Calculated properties

compound  system  functional  remark  result
(001) silicon with a Si4O5N2 overlayer  Si dangling bond (backed by three Si, a model of the Pb1 centre) near the interface, 1.0 Å into the Si from interface 2, total charge 0, reaction: Si• + H2 → Si-H + H  RPBE  one path at one site in one model; the released atom ends up bonded, not free; the same calculation in HSE06 missed its lab check  forward activation energy 0.86 eV; ETS − EFS 0.45 eV; reaction energy, ΔE 0.40 eV
Ga DB backed by three N atoms near the interface of Si3N4 with the polar faces of GaN  0.6 Å into the GaN from interface 1, the Ga face, (0001), of GaN against Si3N4, total charge 0, reaction: Ga-H + H′2 → Ga-H′ + HH′  HSE06  one path at one site in one model; the H2 is bound to the site; not checked against measurements  forward activation energy 0.71 eV; ETS − EFS 0.05 eV; reaction energy, ΔE 0.66 eV
an O vacancy near the interface of monoclinic HfO2(001) on amorphous SiO2  6.0 Å into the amorphous SiO2 from interface 1, total charge 0, reaction: Si-Si + a free H atom → Si• + H-Si, or a bridge of H  HISS  one path at one site in one model; not checked against measurements  forward activation energy 0.08 eV; ETS − EFS 0.65 eV; reaction energy, ΔE -0.57 eV
regular Si-N bond near the interface of nitrided SiO2 on Si(001)  1.5 Å into the amorphous SiO2 from interface 1, total charge 0, reaction: Si-N + H2 → Si-H + H-N  r²SCAN+rVV10  one path at one site in one model; may include a change elsewhere in the stack; the reactants have a lower arrangement; not checked against measurements  forward activation energy 1.92 eV; reaction energy, ΔE 0.16 eV
O-vacancy defect near the interface of an amorphous Al2O3 film on amorphous In3GaZn2O8  1.7 Å into the amorphous In3GaZn2O8 from interface 2, total charge 0, reaction: the O vacancy + H2 → 2 H on its cations  HSE06  one path at one site in one model; an end point may not be fully relaxed; not checked against measurements  forward activation energy 1.10 eV; ETS − EFS 1.14 eV; reaction energy, ΔE -0.04 eV
O-vacancy defect near the interface of an amorphous Al2O3 film on amorphous InGaZnO4  6.6 Å into the amorphous InGaZnO4 from interface 2, total charge +1, reaction: H in the O vacancy → the vacancy + H on a nearby anion  r2SCAN  one path at one site in one model; not checked against measurements  forward activation energy 1.54 eV; ETS − EFS 1.35 eV; reaction energy, ΔE 0.19 eV
O-vacancy defect near the interface of an amorphous SiO2 film on amorphous InGaZnO4  5.5 Å into the amorphous SiO2 from interface 1, total charge 0, reaction: Si-Si + H2 → Si-H + H-Si  HSE06  one path at one site in one model; may include a change elsewhere in the stack; not checked against measurements  forward activation energy 2.32 eV; ETS − EFS 2.62 eV; reaction energy, ΔE -0.30 eV
dangling bond on an N atom bonded to two Si and one Ga, near Si3N4/polar-Al0.25Ga0.75N interfaces  1.4 Å into the amorphous Si3N4 from interface 1, the metal face, (0001), of Al0.25Ga0.75N against Si3N4, total charge 0, reaction: N• + H2 → N-H + H  r2SCAN  one path at one site in one model; not checked against measurements  forward activation energy 0.55 eV; ETS − EFS 0.37 eV; reaction energy, ΔE 0.18 eV
threefold-coordinated C atom (Si_3≡C•) near the interface of SiO2 on polar 4H-SiC faces  0.8 Å into the 4H-SiC from interface 2, the C face, (000-1), of 4H-SiC against SiO2, total charge 0, reaction: C-H + HCl → C-Cl + H2  RPBE  one path at one site in one model; not checked against measurements  forward activation energy 6.28 eV; ETS − EFS 3.71 eV; reaction energy, ΔE 2.56 eV
O vacancy near the interface of a-Al2O3 on In2O3(001) in the bixbyite (Ia-3) structure  1.2 Å into the amorphous Al2O3 from interface 1, total charge +2, reaction: H in the O vacancy + H on a nearby anion → the vacancy + H2  HISS  one path at one site in one model; the reactants have a lower arrangement; not checked against measurements  forward activation energy 0.82 eV; reaction energy, ΔE 0.27 eV
an O vacancy near the interface of amorphous HfO2 on amorphous InGaZnO4  1.0 Å into the amorphous InGaZnO4 from interface 1, total charge +2, reaction: H in the O vacancy + H on a nearby anion → the vacancy + H2  HISS  one path at one site in one model; not checked against measurements  forward activation energy 2.35 eV; ETS − EFS 0.73 eV; reaction energy, ΔE 1.63 eV
Si dangling bond (Si₂O back-bonds) near the interface of SiO2 with Si0.75Ge0.25(001) strained to the Si lattice  0.7 Å into the Si0.75Ge0.25 from interface 2, total charge 0, reaction: Si-H → H in one of that atom's back bonds  HISS  one path at one site in one model; the same calculation in HSE06 missed its lab check  forward activation energy 2.18 eV; ETS − EFS 0.07 eV; reaction energy, ΔE 2.11 eV
SiO2 on strained Si0.5Ge0.5(001), lattice-matched in-plane to Si  Si dangling bond (backed by two Si and one Ge, a model of the Pb1 centre) near the interface, 1.0 Å into the Si0.5Ge0.5 from interface 1, total charge 0, reaction: Si• + H2 → Si-H + H  r2SCAN  one path at one site in one model; the same calculation in HSE06 missed its lab check  forward activation energy 1.23 eV; ETS − EFS 0.08 eV; reaction energy, ΔE 1.15 eV
dangling bond on a silicon atom with two Si and one O nearest neighbors, in the vicinity of the interface of the Si(001)/SiO2/HfO2 stack  0.6 Å into the Si from interface 1, the upper (001) face of Si against SiO2, total charge 0, reaction: Si-H + HF → Si-F + H2  HISS  one path at one site in one model; not checked against measurements  forward activation energy 0.85 eV; ETS − EFS 2.79 eV; reaction energy, ΔE -1.94 eV
normal In-O bond near the interface of a-Al2O3 on a-InGaZn4O7  2.0 Å into the amorphous InGaZn4O7 from interface 2, total charge 0, reaction: In-O + H2O → In-OH + H-O  HSE06  one path at one site in one model; more than one step, with one saddle converged; not checked against measurements  forward activation energy 0.54 eV; ETS − EFS 0.52 eV
an As dangling bond (backed by two Ga) near the interface of Al2O3 on As-terminated GaAs(001)  0.7 Å into the GaAs from interface 1, the upper As-terminated (001) face of GaAs against Al2O3, total charge 0, reaction: among the atoms of As• + H2O, a step that breaks O-H and forms As-H and Al-O  HSE06  one path at one site in one model; a more direct path may be much lower; the reactants have a lower arrangement; not checked against measurements  forward activation energy 0.46 eV
Si2=N• dangling bond near the Si2N2O/Si(001) interface  4.6 Å into the amorphous Si2N2O from interface 1, total charge 0, reaction: N-H → bare N + H on a nearby anion  RPBE  one path at one site in one model; not checked against measurements  forward activation energy 2.56 eV; ETS − EFS 0.66 eV; reaction energy, ΔE 1.90 eV
Ge dangling bond back-bonded to two Ge and one O near the Al2O3/Ge(001) interface  0.9 Å into the Ge from interface 1, the upper (001) face of Ge against Al2O3, total charge +1, reaction: Ge-H + H on an anion → bare Ge + H2  r2SCAN  one path at one site in one model; not checked against measurements  forward activation energy 1.66 eV
host O atom near the interface of a-HfO2 on a-In3GaZn2O8  0.5 Å into the amorphous In3GaZn2O8 from interface 1, total charge +1, reaction: O-H → H on another O, sought towards the channel's middle  r2SCAN  one path at one site in one model; the reactants have a lower arrangement; not checked against measurements  forward activation energy 0.15 eV; reaction energy, ΔE -0.46 eV
an O vacancy near the interface of amorphous Al2O3 on amorphous InGa3Zn2O8  6.7 Å into the amorphous InGa3Zn2O8 from interface 2, total charge +2, reaction: H in the O vacancy + H on a nearby anion → the vacancy + H2  r2SCAN  one path at one site in one model; the reactants have a lower arrangement; not checked against measurements  forward activation energy 1.16 eV; reaction energy, ΔE 1.04 eV
dangling bond on an As atom back-bonded to one As, one Ga and one In, near the interface between Al2O3 and In0.5Ga0.5As(001) terminated by As  1.3 Å into the In0.5Ga0.5As from interface 1, the upper As-terminated (001) face of In0.5Ga0.5As against Al2O3, total charge 0, reaction: As-H + H2O → As-OH + H2  r²SCAN+rVV10  one path at one site in one model; an end point may not be fully relaxed; more than one step, with one saddle converged; not checked against measurements  forward activation energy 1.60 eV
normal Hf-O bond near the interface of a-HfO2 on a-InGa3Zn2O8  1.7 Å into the amorphous HfO2 from interface 1, total charge 0, reaction: Hf-O + H2 → Hf-H + H-O  HSE06  one path at one site in one model; not checked against measurements  forward activation energy 1.30 eV; ETS − EFS 0.71 eV; reaction energy, ΔE 0.59 eV
a Si dangling bond (backed by one Ge, one O and one Si) near the interface of HfO2/SiO2 on Si0.75Ge0.25(001) strained to Si  0.6 Å into the Si0.75Ge0.25 from interface 1, the upper (001) face of Si0.75Ge0.25 against SiO2, total charge -1, reaction: Si-H + H in a bond of the channel → bare Si + H2  HISS  one path at one site in one model; the bonds that change differ from those named; an end point may not be fully relaxed; more than one step, with one saddle converged; the same calculation in HSE06 missed its lab check  forward activation energy 0.22 eV; ETS − EFS 1.25 eV
O-vacancy defect near the interface of an amorphous ZrO2 film on amorphous Al2O3  0.9 Å into the amorphous Al2O3 from interface 1, total charge +1, reaction: H in the O vacancy → the vacancy + H on a nearby anion  HSE06  one path at one site in one model; not checked against measurements  forward activation energy 3.05 eV